crystal; system; functional; remark; intensity-weighted mean harmonic frequency [cm^-1]
α-cristobalite SiO2(101) with 4.9 single silanols per nm²; "band of the bend of CH bonded to two C and Hf (mixed with the C-C stretch of CH bonded to two C and Hf; the highest in wavenumber of 6 such; 4 modes per cell) at the reacting site after the step O-H* + HfCp2Cl2 → O-Hf(C5H5)2Cl* + HCl, 1.6 nm² cell"; DFT-PBEsol; "such values missed their lab check in r2SCAN+rVV10; the product may have lower forms"; 1429